Calculated properties

Compound, Space group, Method, Harmonic vibrational heat capacity per unit volume at 298 K calculated with r2SCAN [MJ/(m³·K)]
monoclinic lutetium oxysulphate (Lu2O2(SO4)), C2/c, r2SCAN, 2.57
monoclinic dilithium metasilicate (Li2SiO3), C2/m, r2SCAN, 3.52